Computed values

DFT-PBEsol predicts that Fe4PdPt3 in C222 has a ΔE_mix vs. I41/amd FePt and I41/amd FePd of -8.407 meV/atom, an isotropic Poisson ratio (VRH) of 0.333, a polycrystalline longitudinal sound velocity of 4.865 km s⁻¹, a speed of sound (shear waves, polycrystal) of 2.436 km s⁻¹ and a Debye temperature from elastic wave velocities of 342.6 K.